Calculated properties

We ran HSE06 hybrid DFT on TiO2 (space group P3121) and found that its calculated widest DOS gap near the Fermi level E_F is 4.992 eV and its calculated energy gap between occupied and unoccupied states is 4.992 eV. Experiment gives TiO2 (anatase, I41/amd) a band gap of 3.28 eV (commercial powder, 9 m2/g).
When Li substituting for Mg (site 2 of 2) in Mg4GeSiO8 (space group P3m1) (1 in 8) is calculated with DFT (PBE), the calculated widest DOS gap near the Fermi level E_F is 3.796 eV and the calculated energy gap between occupied and unoccupied states is 0.000 eV.
We ran optB88-vdW on an antimony atom occupying a zinc lattice site (4-fold site) in Zn2Sn3O8 (space group P63mc) (1 out of 4) and found that its calculated widest DOS gap near the Fermi level E_F is 0.472 eV and its calculated energy gap between occupied and unoccupied states is 0.000 eV.
When the neutral lithium self-interstitial in LiPF6 (space group R-3) (biaxial ε_∥ = +3%, (0001) plane in the ordered lattice's basis, cell size 32 atoms) is calculated with DFT (PBE), the calculated widest DOS gap near the Fermi level E_F is 3.914 eV and the calculated energy gap between occupied and unoccupied states is 0.806 eV.
We ran DFT-LDA on an indium atom occupying a strontium lattice site in cubic SrF2 (1 out of 8) and found that its calculated widest DOS gap near the Fermi level E_F is 3.577 eV and its calculated energy gap between occupied and unoccupied states is 0.000 eV.
We ran HSE06@PBE on ordered Mg0.25Cd0.25Zn0.5O (space group P3m1) and found that its calculated widest DOS gap near the Fermi level E_F is 2.123 eV and its calculated energy gap between occupied and unoccupied states is 2.123 eV.
When Zn6S4SeTe (space group P3m1) is calculated with HSE06@PBE (remark: doubtful), the calculated widest DOS gap near the Fermi level E_F is 1.071 eV.
When a neutral Si-on-Hf antisite in HfSiO4 (space group I41/amd) (36-atom cell) is calculated with PBE0@PBE, the calculated widest DOS gap near the Fermi level E_F is 5.851 eV and the calculated energy gap between occupied and unoccupied states is 5.851 eV. When undoped HfSiO4 (amorphous) is measured, the band gap is 6.0 eV.